Computed values

SiF₄ on clean NiAl(110), not dissociated, surface concentration 1.08E14 cm-2 by r2SCAN+rVV10 (remark: this method missed its lab check; partly dissociated, with a bond stretched by over 18%) → binding energy to the surface (negative if bound) -0.58 eV